DFT results

r2SCAN predicts that RhLi2Ge2 (R-3m, No. 166) has a ratio of absorption cross-section to particle volume for a small sphere suspended in water at wavelengths of 400 to 700 nm of 18 μm²/μm³ and a ratio of absorption cross-section to particle volume for a small sphere suspended in water at wavelengths of 700 to 1350 nm of 7.6 μm²/μm³.
r2SCAN gives SrLa2Rh9 (R-3m) a ratio of absorption cross-section to particle volume for a small sphere suspended in water at wavelengths of 400 to 700 nm of 13 μm²/μm³ and a ratio of absorption cross-section to particle volume for a small sphere suspended in water at wavelengths of 700 to 1350 nm of 3.5 μm²/μm³.
r2SCAN gives Pd6ScLa (P4/mmm, No. 123) a ratio of absorption cross-section to particle volume for a small sphere suspended in water at wavelengths of 400 to 700 nm of 9.3 μm²/μm³ and a ratio of absorption cross-section to particle volume for a small sphere suspended in water at wavelengths of 700 to 1350 nm of 4.1 μm²/μm³.
r2SCAN predicts that RhIrIn2 (Pmmm) has a ratio of absorption cross-section to particle volume for a small sphere suspended in water at wavelengths of 400 to 700 nm of 19 μm²/μm³ and a ratio of absorption cross-section to particle volume for a small sphere suspended in water at wavelengths of 700 to 1350 nm of 6.5 μm²/μm³.
r2SCAN predicts that Ca4PtBi (C2/c) has a ratio of absorption cross-section to particle volume for a small sphere suspended in water at wavelengths of 400 to 700 nm of 24 μm²/μm³ and a ratio of absorption cross-section to particle volume for a small sphere suspended in water at wavelengths of 700 to 1350 nm of 11 μm²/μm³.
r2SCAN gives Zn3Sc2Ca (P4/mmm, No. 123) a ratio of absorption cross-section to particle volume for a small sphere suspended in water at wavelengths of 400 to 700 nm of 20 μm²/μm³ and a ratio of absorption cross-section to particle volume for a small sphere suspended in water at wavelengths of 700 to 1350 nm of 8.2 μm²/μm³.
r2SCAN gives AlPd2Sr2 (Fdd2, No. 43) a ratio of absorption cross-section to particle volume for a small sphere suspended in water at wavelengths of 400 to 700 nm of 33 μm²/μm³ and a ratio of absorption cross-section to particle volume for a small sphere suspended in water at wavelengths of 700 to 1350 nm of 5.5 μm²/μm³.
r2SCAN predicts that La2IrAuZn4 (Amm2) has a ratio of absorption cross-section to particle volume for a small sphere suspended in water at wavelengths of 400 to 700 nm of 16 μm²/μm³ and a ratio of absorption cross-section to particle volume for a small sphere suspended in water at wavelengths of 700 to 1350 nm of 5.5 μm²/μm³.
r2SCAN+rVV10 gives Bi4InBa (F-43m, No. 216) a ratio of absorption cross-section to particle volume for a small sphere suspended in water at wavelengths of 400 to 700 nm of 17 μm²/μm³ and a ratio of absorption cross-section to particle volume for a small sphere suspended in water at wavelengths of 700 to 1350 nm of 4.0 μm²/μm³.
r2SCAN predicts that CaPt2Ga2 (I4/mmm) has a ratio of absorption cross-section to particle volume for a small sphere suspended in water at wavelengths of 400 to 700 nm of 27 μm²/μm³ and a ratio of absorption cross-section to particle volume for a small sphere suspended in water at wavelengths of 700 to 1350 nm of 4.6 μm²/μm³.
r2SCAN predicts that TaVMo (P4/nmm) has a ratio of absorption cross-section to particle volume for a small sphere suspended in water at wavelengths of 400 to 700 nm of 11 μm²/μm³ and a ratio of absorption cross-section to particle volume for a small sphere suspended in water at wavelengths of 700 to 1350 nm of 4.1 μm²/μm³.
r2SCAN predicts that Sn4Ni15V (P4/mmm, No. 123) has a ratio of absorption cross-section to particle volume for a small sphere suspended in water at wavelengths of 400 to 700 nm of 17 μm²/μm³ and a ratio of absorption cross-section to particle volume for a small sphere suspended in water at wavelengths of 700 to 1350 nm of 2.7 μm²/μm³.
r2SCAN predicts that ScZr6Rh2 (C2/m) has a ratio of absorption cross-section to particle volume for a small sphere suspended in water at wavelengths of 400 to 700 nm of 15 μm²/μm³ and a ratio of absorption cross-section to particle volume for a small sphere suspended in water at wavelengths of 700 to 1350 nm of 4.4 μm²/μm³.
r2SCAN gives AlZnSr (P-6m2, No. 187) a ratio of absorption cross-section to particle volume for a small sphere suspended in water at wavelengths of 400 to 700 nm of 30 μm²/μm³ and a ratio of absorption cross-section to particle volume for a small sphere suspended in water at wavelengths of 700 to 1350 nm of 5.7 μm²/μm³.
r2SCAN predicts that InZn5Y6 (Immm, No. 71) has a ratio of absorption cross-section to particle volume for a small sphere suspended in water at wavelengths of 400 to 700 nm of 15 μm²/μm³ and a ratio of absorption cross-section to particle volume for a small sphere suspended in water at wavelengths of 700 to 1350 nm of 5.3 μm²/μm³.
r2SCAN gives Ga4Ir5Co (P4/mmm, No. 123) a ratio of absorption cross-section to particle volume for a small sphere suspended in water at wavelengths of 400 to 700 nm of 13 μm²/μm³ and a ratio of absorption cross-section to particle volume for a small sphere suspended in water at wavelengths of 700 to 1350 nm of 5.0 μm²/μm³.
r2SCAN+rVV10 gives Sb3O2S2 (C2/m, No. 12) a ratio of absorption cross-section to particle volume for a small sphere suspended in water at wavelengths of 400 to 700 nm of 6.6 μm²/μm³ and a ratio of absorption cross-section to particle volume for a small sphere suspended in water at wavelengths of 700 to 1350 nm of 6.2 μm²/μm³.
r2SCAN predicts that AuPtPdMg (Pmmm, No. 47) has a ratio of absorption cross-section to particle volume for a small sphere suspended in water at wavelengths of 400 to 700 nm of 16 μm²/μm³ and a ratio of absorption cross-section to particle volume for a small sphere suspended in water at wavelengths of 700 to 1350 nm of 5.8 μm²/μm³.
r2SCAN gives Y5Au2Sb (I4/mcm) a ratio of absorption cross-section to particle volume for a small sphere suspended in water at wavelengths of 400 to 700 nm of 24 μm²/μm³ and a ratio of absorption cross-section to particle volume for a small sphere suspended in water at wavelengths of 700 to 1350 nm of 6.6 μm²/μm³.
r2SCAN gives La3Ni2Si7 (Cmmm) a ratio of absorption cross-section to particle volume for a small sphere suspended in water at wavelengths of 400 to 700 nm of 14 μm²/μm³ and a ratio of absorption cross-section to particle volume for a small sphere suspended in water at wavelengths of 700 to 1350 nm of 4.2 μm²/μm³.
r2SCAN gives Ga2Zn2YLa (P-3m1, No. 164) a ratio of absorption cross-section to particle volume for a small sphere suspended in water at wavelengths of 400 to 700 nm of 18 μm²/μm³ and a ratio of absorption cross-section to particle volume for a small sphere suspended in water at wavelengths of 700 to 1350 nm of 6.0 μm²/μm³.
r2SCAN gives PtNiBa2N (P4/mmm, No. 123) a ratio of absorption cross-section to particle volume for a small sphere suspended in water at wavelengths of 400 to 700 nm of 17 μm²/μm³ and a ratio of absorption cross-section to particle volume for a small sphere suspended in water at wavelengths of 700 to 1350 nm of 4.9 μm²/μm³.
r2SCAN predicts that ZrTiAs2 (P63mc) has a ratio of absorption cross-section to particle volume for a small sphere suspended in water at wavelengths of 400 to 700 nm of 16 μm²/μm³ and a ratio of absorption cross-section to particle volume for a small sphere suspended in water at wavelengths of 700 to 1350 nm of 5.6 μm²/μm³.
r2SCAN+rVV10 gives Y6SnBi2Te3 (C2/m) a ratio of absorption cross-section to particle volume for a small sphere suspended in water at wavelengths of 400 to 700 nm of 13 μm²/μm³ and a ratio of absorption cross-section to particle volume for a small sphere suspended in water at wavelengths of 700 to 1350 nm of 8.9 μm²/μm³.
r2SCAN gives Zn2Pd2Mg7 (C2/m, No. 12) a ratio of absorption cross-section to particle volume for a small sphere suspended in water at wavelengths of 400 to 700 nm of 14 μm²/μm³ and a ratio of absorption cross-section to particle volume for a small sphere suspended in water at wavelengths of 700 to 1350 nm of 3.1 μm²/μm³.
r2SCAN gives Hf2MoCu (Fm-3m) a ratio of absorption cross-section to particle volume for a small sphere suspended in water at wavelengths of 400 to 700 nm of 17 μm²/μm³ and a ratio of absorption cross-section to particle volume for a small sphere suspended in water at wavelengths of 700 to 1350 nm of 4.1 μm²/μm³.
r2SCAN gives In2NbTi3N2 (P3m1, No. 156) a ratio of absorption cross-section to particle volume for a small sphere suspended in water at wavelengths of 400 to 700 nm of 14 μm²/μm³ and a ratio of absorption cross-section to particle volume for a small sphere suspended in water at wavelengths of 700 to 1350 nm of 5.2 μm²/μm³.
r2SCAN gives TaZrC (Pmmn, No. 59) a ratio of absorption cross-section to particle volume for a small sphere suspended in water at wavelengths of 400 to 700 nm of 16 μm²/μm³ and a ratio of absorption cross-section to particle volume for a small sphere suspended in water at wavelengths of 700 to 1350 nm of 5.7 μm²/μm³.
r2SCAN gives Zn6Ir3Mg2 (C2/m, No. 12) a ratio of absorption cross-section to particle volume for a small sphere suspended in water at wavelengths of 400 to 700 nm of 16 μm²/μm³ and a ratio of absorption cross-section to particle volume for a small sphere suspended in water at wavelengths of 700 to 1350 nm of 6.3 μm²/μm³.
r2SCAN gives Mo2GeC (P63/mmc) a ratio of absorption cross-section to particle volume for a small sphere suspended in water at wavelengths of 400 to 700 nm of 16 μm²/μm³ and a ratio of absorption cross-section to particle volume for a small sphere suspended in water at wavelengths of 700 to 1350 nm of 4.5 μm²/μm³.
r2SCAN predicts that Ta4SiC2 (Cmcm, No. 63) has a ratio of absorption cross-section to particle volume for a small sphere suspended in water at wavelengths of 400 to 700 nm of 13 μm²/μm³ and a ratio of absorption cross-section to particle volume for a small sphere suspended in water at wavelengths of 700 to 1350 nm of 4.2 μm²/μm³.
r2SCAN predicts that Ti8C4O3 (C2/m) has a ratio of absorption cross-section to particle volume for a small sphere suspended in water at wavelengths of 400 to 700 nm of 22 μm²/μm³ and a ratio of absorption cross-section to particle volume for a small sphere suspended in water at wavelengths of 700 to 1350 nm of 5.4 μm²/μm³.